DFT results

[ωB97X-D3(BJ)] gaseous AlH3(py)⁺, doublet, cation of: trihydrido(pyridine)aluminium: highest Hirshfeld spin population on one lone H on the central Al = 0.33, Hirshfeld spin population on the pyridine ligand = 0.02
[ωB97X-D3(BJ)] gaseous AlH3(OH2)⁺, doublet, cation of: aquatrihydridoaluminium: highest Hirshfeld spin population on one lone H on the central Al = 0.34, Hirshfeld spin population on the aqua ligand = 0.02